HSE06+D3 run on WS₂ (P6₃/mmc, no. 194) finished: calculated Eg^dir = 2.40 eV, calculated density = 8.19 g/cm^3, energy above the convex hull of competing phases = -911 meV/atom [observed: smallest direct gap 1.98 eV (300 K, A exciton transition energy, exciton binding not added), density 7.5 g/cm³ (C7)]